Simulation summary

We ran r²SCAN on an In atom (with a share of the trapped electrons; neighbours O at 2.14, 2.19, 2.25, 2.32 and 2.40 Å; nearest metal Zn at 2.73 Å; 2.82 Å from the defect) at interstitial H (charge -1; as a hydroxyl; nearest metals Zn at 2.4 Å, Zn at 2.6 Å, In at 2.8 Å, In at 2.8 Å and In at 2.9 Å) in amorphous form of InGaZnO4 (remark: such values missed their lab check, which had only other elements; a learned potential made the glass; it may ionize in a larger cell; metals trap two of the electrons, and in HSE06 such forms are almost never as stable as charge +1) and found that its C_Q(¹¹⁵In) is 257 MHz and its ηQ is 0.82.